Simulation summary

Q: What does rev-vdW-DF2 give for the dissociation of adsorbed AlH₃ into adsorbed AlH₂ and H on the Al/Co-terminated CoAl(110) surface (remark: this method puts whole depositions too far uphill)?
A: The reaction energy (each species adsorbed separately) is -0.16 eV.